Calculated properties

At the HSE06 level, trigonal AlCsF6Zn [P312, no. 149] (remark: doubtful: it includes the strain energy of another functional's geometry) shows a formation energy of -3.18 eV/atom.